Computed values

With GGA-PBEsol, we obtain for the band of the O-H stretch of OH bonded to Al (2 modes per cell) at the reacting site before the step Al-O-H* + HfCl4 → Al-O-HfCl3* + HCl (earlier: AlMe3 monomer binds at O-H and loses Me as CH4, then H2O replaces the grafted group's Me with OH, releasing CH4 (twice)) on α-cristobalite SiO2(101) with 4.9 single silanols per nm² (1.6 nm² cell) a bond length averaged over the stretching bonds of 0.967 Å.

With rev-vdW-DF2, we obtain for the band of the Si-Cl stretch of Cl bonded to Si (2 modes per cell) at the reacting site after the step SiH2Cl2(g) → SiH2Cl* + Cl* (at two bonded surface atoms (bare Si and bare Ge)) on H-terminated Si(110) (apart from the reaction site) (1.3 nm² cell) (remark: the product may have lower forms) a bond length averaged over the stretching bonds of 2.090 Å.

Calculations on the band of the symmetric N-H stretch of NH2 bonded to Si (one mode per cell) at the reacting site after the step N-H* + Hf(NEtMe)4 → N-Hf(NEtMe)3* + HNEtMe on β-Si3N4(0001) with 6.0 NH2 and 6.0 NH per nm² (1.5 nm² cell) with r²SCAN+rVV10 (remark: the product may have lower forms) yield a bond length averaged over the stretching bonds of 1.013 Å and a Cartesian force constant of the bonded pair projected onto the bond axis of 41.2 eV/Å².